Simulation summary

Within RPBE on r²SCAN geometries, the Sb primary knock-on atom (PKA) in AlSb (F-43m) (PKA coordinated by 4 Al, 144-atom supercell, 0 K, recoil direction [0.32 -0.48 1], 26° from the direction to a bonded neighbor, impact parameter 1.2 Å with the Al atom 2.4 Å ahead, single trajectory, PKA energy 14.3 eV) (remark: not checked against measurements) is found to have an excess energy of the relaxed damaged cell over the undamaged cell of 3.88 eV.

Within r²SCAN molecular dynamics, the O primary knock-on atom (PKA) in InGaZnO4 (layered Ga/Zn-ordered structure (b < a < c), PKA bonded to 1 Ga and 3 In, 182-atom supercell at 0 K, recoil along [-0.93 1 -0.13], 51° from aiming at a bonded neighbour, passing 0.7 Å from the O atom 3.3 Å ahead) (remark: not checked against measurements) is found to have an E_stored (relaxed defects, E_PKA = 20.6 eV) of 5.91 eV.